According to TPSS, ordered Mg1.5Zn0.5OS (#5) (remark: doubtful: it includes the strain energy of another functional's geometry) has an alloy formation enthalpy from the I-42d parent compounds Zn2OS and Mg2OS of -3.058 meV/atom.